monoclinic GaSbSeTe2 (C2/m, #12) by HSE06+D3(BJ) (remark: doubtful: it relaxed to a cell whose proportions differ from the given one's by over 8%) → formation energy -0.27 eV per atom
hexagonal PtAl3 (P63/mmc, #194) by DFT (LDA) → formation energy -0.51 eV per atom
monoclinic AlInF4 (C2/c, #15) by hybrid DFT (HSE06) (remark: doubtful) → computed smallest direct gap 3.942 eV
trigonal Li2TeF6 (P-31m, #162) by LDA+U (remark: without LO-TO splitting) → highest zone-center phonon 519 cm⁻¹
hexagonal TiNiGe (P-6m2, #187), with the lattice vectors of TiIrGe by MS-B86bl → density of states within about 0.2 eV of the Fermi level 0.586 states/eV per atom, mean Fermi velocity 2.725 10⁵ m/s, spin polarisation near the Fermi level -13.19 %
cubic CuZn3Te4 (P-43m, #215) by hybrid DFT (HSE06) (remark: doubtful: the k-mesh, or the interpolation on it, may be too coarse) → density of states within about 0.2 eV of the Fermi level 0.382 states/eV per atom
La2AuCuGe2 (P3m1) by DFT (PBEsol) → density 8.544 g/cm³, mean distance to the nearest neighbour 2.742 Å, lattice constant a 4.396 Å, lattice constant c 7.940 Å, mean distance from the La site to its 14 nearest neighbours 3.331 Å
trigonal MgHgZnSe3 (P3m1, #156) by DFT (r2SCAN) → formation energy -0.83 eV per atom
tetragonal Y3LiCu2 (P4/mmm, #123) by LDA (VWN) → density of states within about 0.2 eV of the Fermi level 0.741 states/eV per atom
monoclinic InGaSSe (Cm, #8), -2.25% biaxial strain in (001), no Poisson relaxation by rev-vdW-DF2 → computed smallest direct gap 1.335 eV
FeAs2O (Pmc21), -3.6% uniaxial strain along [100] by r2SCAN+D3(BJ) → lattice constant a 3.374 Å, lattice constant b 7.466 Å, lattice constant c 5.958 Å, density 4.906 g/cm³, mean distance to the nearest neighbour 2.014 Å, shortest distance from O to its first shell of neighbours 1.869 Å
cubic TiZr3 (Pm-3m, #221) by hybrid DFT (HSE06) → computed band gap 0.00 eV; vs observed: Ti0.25Zr0.75 (alloy, α (hcp), P63/mmc): band gap 0 eV (a metal, no gap)